RbBe2CrF8 in No. 148; r2SCAN+U; on-site magnetic moment m_Cr 2.42 Bohr magnetons
Pt8Ga2Ge in No. 12; r2SCAN; imaginary part of the interband dielectric function at 0.5 eV 81; imaginary part of the interband dielectric function at 0.75 eV 55; imaginary part of the interband dielectric function at 1 eV 47; imaginary part of the interband dielectric function at 1.25 eV 37; imaginary part of the interband dielectric function at 1.5 eV 28; imaginary part of the interband dielectric function at 2 eV 21